First-principles data

Within DFT (r2SCAN), trigonal Ga$_{2}$NSb in P3m1 is found to have a volume of 18.9 Å³ per atom.